Simulation summary

formula; space group; case; method; remark; result
reaction Rh(acac)(cod)* → Rh(cod)* + acac* on Rh(100); -; acac: acetylacetonate, cod: 1,5-cyclooctadiene; harmonic transition-state theory on rev-vdW-DF2; this method missed its lab check on barriers; "log10(k1/s⁻¹), forward step, T = 200 °C 7.5; log10(k1/s⁻¹), forward step, T = 300 °C 8.6; log10(k1/s⁻¹), forward step, T = 400 °C 9.3; log10 of the site-normalized backward rate constant in s⁻¹ at unit coverages, 300 °C 5.3; log10 of the reaction probability per incident gas molecule at 300 °C 0.0"
OH-terminated Si(111) (one OH per surface Si atom); -; "Br atom (no bond to the surface; accepting 3 H bonds from O) of reacted HBr (split into Br (with no bond to the surface) and H (on O)), θ = 0.87 nm⁻²"; r²SCAN ΔSCF on r²SCAN+rVV10 geometries; "its lab check passed, but had no case like this; an idealized termination; other products may be lower"; BE(Br 3d5/2) relative to E_vac of the surface prior to adsorption (single-line experimental calibration) 72.89 eV
free-standing 6-cation-layer (0001) slab of hexagonal P-3m1 La2O3; -; 2×2 periodicity, unpassivated, Lu substituted for La at 1 per 53 Å² cell in cation layer 2 from the surface, orientation indexed to a = 3.9 Å, b = 3.9 Å, c = 6.1 Å; r²SCAN+rVV10; not checked against measurements; "solution energy (taking up bixbyite Lu2O3 and giving off hexagonal La2O3) 0.548 eV per Lu; vacuum-level offset of the doped film minus that of the undoped film (dopant-side face relative to the opposite face) 0.06 eV"
gallium zinc oxide (amorphous, 1 Ga per 5 Zn); -; "Zn atom (bonded to 4 O; 3.79 Å from the defect) at interstitial H (charge -1; as H on metal; nearest metals Zn at 1.7 Å, Ga at 1.8 Å, Zn at 2.2 Å, Zn at 3.0 Å and Zn at 3.1 Å)"; r2SCAN meta-GGA; "such values missed their lab check; a learned potential made the glass; usually not the lowest form at this charge"; "⁶⁷Zn quadrupolar coupling constant C_Q -14.8 MHz; EFG asymmetry parameter η 0.83"
the gas-phase abstraction Al(C2H5)3 + Br → Al(C2H4)(C2H5)2 + HBr; -; -; ωB97M-V//ωB97X-D3(BJ); -; "reaction enthalpy ΔHr (298 K) 1.5 kJ mol⁻¹; free enthalpy of reaction ΔrG at 100 °C and 1 bar -6.0 kJ mol⁻¹; free enthalpy of reaction ΔrG at 200 °C and 1 bar -9.0 kJ mol⁻¹; free enthalpy of reaction ΔrG at 300 °C and 1 bar -12.2 kJ mol⁻¹; free enthalpy of reaction ΔrG at 400 °C and 1 bar -15.5 kJ mol⁻¹"
gallium zinc oxide (amorphous, 2 Ga per 1 Zn); -; Ga atom (bonded to 4 O at 1.83 to 1.93 Å), non-defective cell, melt-quench realization 6; LAK on r²SCAN geometries; "such values missed their lab check; a learned potential made the glass"; ⁷¹Ga NMR quadrupolar coupling parameter C_Q 19.5 MHz
F in an interstitial site at the bilayer-graphene/NiAl(110) coincidence interface; -; most stable interstitial site, one solute atom per 1.04 nm², matched at 9:20 surface cells, rotated by 30°, graphene strained by 0.8% and -1.2%; r²SCAN+rVV10; "not checked against measurements; an idealized interface, with no sites tried inside the graphene"; energy change on segregation from an interstitial site in bulk NiAl (negative if energetically favourable) -3.58 eV
isolated slab with 6 metal-atom layers built from bulk P42/nmc ZrO2 in the (110) orientation; -; Miller indices based on a 3.6 × 3.6 × 5.2 Å unit cell, replacement of 3 O with 2 N, 1 such per 26 Å² cell on each surface; r²SCAN+rVV10; "not checked against measurements; it may have no barrier to the lower form; only metastable; the k-mesh can miss a band edge"; mean electron affinity χ of the two faces, referenced to the bulk conduction band minimum 3.71 eV
an extra In atom in amorphous MoN; -; relaxed from the largest voids, mean over sites; RPBE on r²SCAN geometries; "not checked against measurements; a learned potential made the glass"; heat of solution relative to bulk In 1.68 eV
AlAs (aluminium arsenide); No. 216; silicon on the arsenic sublattice at the Al-core 90° Shockley partial dislocation, Burgers vector 1/6⟨112⟩, line along ⟨110⟩, glide plane (111), core structure: glide set, with the double-period reconstruction, one defect per 16.1 Å of line; r2SCAN meta-GGA; not checked against measurements; (0/-1) transition level above the bulk valence band maximum for the defect in bulk material 0.19 eV
CuAu; P4/mmm; cleavage on the (110) plane, L10 structure, with a stepped cut in a cell of 2.84 × 7.18 Å; r²SCAN+rVV10 on r²SCAN geometries; not checked against measurements; ideal work of separation to form two relaxed surfaces in the most favorable configuration found with r2SCAN 3.20 J/m2
Pd2Al3; No. 164; -; PBEsol on rescaled r²SCAN geometries; not checked against measurements; bulk ballistic G/A along [11-20] (T = 300 K) 0.558 ×10¹⁵ S/m²
α-cristobalite SiO2(101) with 4.9 single Si-OH groups per nm²; -; "reaction O-BMe2* + O3 → O-BMe(OOOMe)* (oxidant's insertion; following O-H* + BMe3 → O-BMe2* + CH4; the grafted B is bonded to one O of the surface), cell cross-section 1.63 nm² parallel to the surface"; rev-vdW-DF2//r²SCAN+rVV10; "not checked against measurements; a barrierless path may exist; a lower path may exist; one determinant describes ozone poorly; other bonds change too"; "activation barrier relative to the adsorbed state 0.14 eV; saddle-point energy relative to the separated reactants -0.10 eV; reverse activation energy 2.91 eV; max(Ej − Ei) over all states i and later states j of the reaction path 0.14 eV"
amorphous 2:3:1 indium-gallium-zinc oxide; -; O atom (bonded to 1 In, 1 Ga and 2 Zn at 1.88 to 2.11 Å), non-defective cell, melt-quench realization 7; r²SCAN with semicore states; "such values missed their lab check; a learned potential made the glass"; ¹⁷O quadrupolar coupling constant C_Q -1.37 MHz
H-capped 4H-SiC(000-1) with 12.2 H per nm² swapped for Cl (one H on every top C before exchange); -; reaction H(surface) + HCl(g) → Cl(surface) + H2(g), simulation cell with a 0.98 nm² cross-section parallel to the surface; HSE06//r²SCAN+rVV10; "r2SCAN+rVV10 missed its lab check on metals; a rebuilt layer, which a real surface needn't reach; on the hexagonally stacked one of this polytype's two terraces"; "mean reaction energy between zero coverage and this coverage 1.03 eV; mean energy change of the reaction on going from 9.2 nm⁻² to this coverage 0.39 eV"
amorphous In-Zn oxide (In:Zn = 2:1); -; "In atom (bonded to 6 O; 3.34 Å from the defect) at an O vacancy holding one H (charge -1; as H on metal; the missing O was bonded to 2 In and 2 Zn; nearest metals Zn at 1.8 Å, In at 1.8 Å, Zn at 2.3 Å, In at 2.3 Å and Zn at 3.3 Å)"; r2SCAN meta-GGA; "not checked against measurements; a learned potential made the glass; the structure isn't a minimum in HSE06; it may ionize in a larger cell; metals trap two of the electrons, and in HSE06 such forms are almost never as stable as charge +1; without the cell's charged background, about 0.2 eV higher per unit of positive charge; with the core hole its sign may differ"; "initial-state In 1s core-level shift (CLS) from the mean In binding energy in the defect-free film 0.12 eV; change in the atom's initial-state In 1s binding energy on introducing the defect 0.20 eV"
Ti2AlC; No. 194; vacancy-mediated migration of palladium, Al-site substitutional–vacancy pair, vacancy also on the Al site; r2SCAN meta-GGA; "this method missed its lab check; diffusion in real samples may be far faster"; equilibrium-vacancy diffusion activation energy with μ_Al set to bulk Al 3.77 eV
GeTe (germanium monotelluride); No. 160; polar rhombohedral structure, in compression along [10-10], other stresses relaxed; r2SCAN meta-GGA; "on a k-mesh that may miss the band edges; past the first instability in r2SCAN"; "theoretical energy gap Eg when compressively strained by 20% 0.00 eV; theoretical energy gap Eg when compressively strained by 21% 0.00 eV; theoretical energy gap Eg when compressively strained by 21.7% 0.00 eV; theoretical energy gap Eg when compressively strained by 22% 0.00 eV; theoretical energy gap Eg when compressively strained by 22.5% 0.00 eV; theoretical energy gap Eg when compressively strained by 23% 0.00 eV"
Be_B-doped cubic BN (F-43m) at 1.56% B-site occupancy (1.3×10^21 cm^-3); -; periodic charge-neutral doping, pristine r2SCAN lattice constants, SOC not included; r2SCAN meta-GGA; not checked against measurements; Fermi energy below the valence band edge for jellium doping of the pure host to the same hole density 0.202 eV
CuAu-I ordered In0.5Ga0.5As; No. 115; substitutional rhenium impurity at the gallium site, chemically ordered alloy, most stable configuration at every charge state; DD-r²SCAN; not checked against measurements; "relaxation volume of the defect with charge 0 -1.5 Å3; strain derivative of the formation energy in charge state 0 under tensile biaxial strain in the (001) plane 9 meV/%; formation-energy slope versus tensile strain under uniaxial stress along [100] of the tetragonal cell, q = 0 5 meV/%"
reaction IrCp(CO)2* → IrCp(CO)* + CO* on Ir(111) precovered with 5.0 O per nm²; -; 1.61 nm² of surface per periodic cell; harmonic transition-state theory on r²SCAN+rVV10//rev-vdW-DF2; "the same calculation in rev-vdW-DF2 missed its lab check on clean surfaces' barriers; may be too fast, as any rise to the separated fragments isn't counted"; log10 of the reactive sticking coefficient at 300 °C, neglecting site blocking by the layer 0.0
amorphous InGaZnO4 cooled from the melt at 3 K/ps; -; "O atom (neighbours Ga at 1.84 Å (which has 4 O), Zn at 1.94 Å (3 O), In at 2.19 Å (5 O), In at 2.50 Å (5 O); H at 2.25 Å; 2.25 Å from the defect) at an O vacancy holding one H (charge -1; as H on metal; the missing O was bonded to 2 In and 1 Zn; nearest metals In at 1.8 Å, In at 1.9 Å, Zn at 2.2 Å, Ga at 3.3 Å and Zn at 3.5 Å)"; HSE06 on r²SCAN geometries; "such values missed their lab check; a learned potential made the glass; it may ionize in a larger cell; metals trap two of the electrons, and in HSE06 such forms are almost never as stable as charge +1"; "¹⁷O quadrupolar coupling constant C_Q 2.28 MHz; EFG asymmetry parameter η 0.77"
a shorted capacitor of tetragonal (P4mm) BaTiO3 (001) between Al(001) electrodes; -; 16 cation planes thick, ending in TiO2 below and BaO above, fcc Al strained to fit the film, started as one domain; r²SCAN+rVV10; not checked against measurements; "algebraically smaller principal strain of the electrode made commensurate with the film (compression negative) -0.5 %; upper principal value of the electrode's lattice-mismatch strain when fitted to the film (positive if stretched) -0.5 %"
amorphous HfO2 bearing 6.7 fluorine atoms per square nanometer; -; "surface Hf atom (bonded to 5 O and F, and to F of the adsorbate; 3.4 Å below the adsorbate-free surface's top heavy atom) beside intact adsorbed CHF3, θ = 0.84 nm⁻²"; r²SCAN ΔSCF on r²SCAN+rVV10 geometries; "its lab check passed, but had no case like this; one small patch, and a learned potential made the glass; the surface is metastable, as it has a lower form; its calibration, in a metal, may not carry over; less sure for a transition metal in a compound"; BE(Hf 4f7/2) relative to E_vac of the surface prior to adsorption (single-line experimental calibration) 22.64 eV